| formula | symmetry | case | method | result | experimental value |
|---|---|---|---|---|---|
| trigonal TaTi2SiC4 | P3m1, no. 156 | - | LDA | near-Fermi-level density of states (DOS, window half-width ≈ 0.2 eV) 0.361 states/eV per atom | - |
| hexagonal ScSe | P63/mmc, no. 194 | - | OFR2 | near-Fermi-level density of states (DOS, window half-width ≈ 0.2 eV) 0.618 states/eV per atom; average Fermi velocity 3.913 10⁵ m/s | - |
| FeCo3Pd2 | P2/m | on the lattice of FeCo3Ni2 | optB86b-vdW | near-Fermi-level density of states (DOS, window half-width ≈ 0.2 eV) 1.053 states/eV per atom; near-E_F spin polarization -43.21 %; largest single-site spin moment (m_max) 2.359 μB | - |
| LaAu2AgZn2 | P-3m1 | - | HSE06 | near-Fermi-level density of states (DOS, window half-width ≈ 0.2 eV) 0.471 states/eV per atom | - |
| rhombohedral V2O3 | - | - | PBEsol+U | near-Fermi-level density of states (DOS, window half-width ≈ 0.2 eV) 0.061 states/eV per atom; near-E_F spin polarization 100 %; largest single-site spin moment (m_max) 1.928 μB | ordered moment 1.2 μB (for V) |
| cubic CrIr3 | Pm-3m, no. 221 | under biaxial strain of -0.75% in the (110) plane | r2SCAN | near-Fermi-level density of states (DOS, window half-width ≈ 0.2 eV) 0.651 states/eV per atom; average Fermi velocity 6.046 10⁵ m/s; near-E_F spin polarization 41.61 %; largest single-site spin moment (m_max) 2.362 μB; strain energy E_s 3.546 meV atom⁻¹; mean biaxial stress (tension positive) -5.615 GPa | - |
| tetragonal ordered TaZrGe0.5Si0.5 | P4mm, no. 99 | - | PBEsol | near-Fermi-level density of states (DOS, window half-width ≈ 0.2 eV) 0.662 states/eV per atom | - |
| HfTaIr2 | Pm | - | LDA | near-Fermi-level density of states (DOS, window half-width ≈ 0.2 eV) 0.562 states/eV per atom; average Fermi velocity 4.121 10⁵ m/s | - |